Calculated properties

Compound & Symmetry & System & Functional & Remark & Result \\
\hline
Ti$_{5}$Ge$_{3}$ & P6$_{3}$/mcm & - & r2SCAN meta-GGA & - & electron–phonon coupling constant times mean square phonon energy (r2SCAN, including any spin–orbit correction) 164 meV²; ω$_{ln}$ 21.6 meV \\
NdCuAg & C2/m & - & r2SCAN meta-GGA & - & E$_{form}$ -0.24 eV per atom \\
CsErTe$_{2}$ & R$\bar{3}$m & - & HSE06 hybrid DFT & 4f levels left out & calculated energy band gap 1.91 eV \\
La$_{2}$In & P6$_{3}$/mmc & gap: HSE06, wavelength: 193, period: 100, width: 30, height: 150 & Meep, on PBEsol & - & extinction ratio of the wire grid at 193 nm 10.4 dB; transmission of the wire grid at 193 nm 26 % \\